First-principles data

ordered In0.25Ga0.5Al0.25Sb (space group I-4, #82)
functional: DFT (PBEsol)
remark: without LO-TO splitting
highest Γ-point phonon frequency: 299 cm⁻¹

Li2PbSnS2Se2 (space group P2, #3), ε_biax = +0.75% in the (001) plane
functional: hybrid DFT (HSE06)
unit-cell parameter a: 6.863 Å
b-axis lattice constant: 6.923 Å
unit-cell edge length c: 8.165 Å
crystal density: 4.810 g/cc
mean nearest-neighbour distance: 2.512 Å
shortest center-to-vertex distance in the S coordination polyhedron: 2.391 Å

Co2RuSi2 (space group R3m, #160)
functional: DFT (r2SCAN)
net spin moment: 0.32 Bohr magnetons per atom